{"compound": "a shorted capacitor of polar (Pca21) Hf0.5Zr0.5O2 (111) between Pt(111) electrodes", "system": "6 cation planes thick, ordered alloy, fcc Pt strained to fit the film, abrupt single-domain model, polarization counted from cubic fluorite, with 1/2 O added and 1/2 H added for each outermost cation at its top interface, polarized away from the top interface", "method": "PBEsol on r2SCAN+rVV10 geometries", "remark": "the same calculation in HSE06 missed its lab check; an electrode reconstructed", "φ_Bn at the interface where P points from the electrode into the film [eV]": 2.58, "electron Schottky barrier height with polarization pointing toward the interface [eV]": 2.08, "depth of the valence-band maximum below the electrode Fermi level (P away from the interface) [eV]": 1.44, "depth of the valence-band maximum below the electrode Fermi level (P toward the interface) [eV]": 1.94}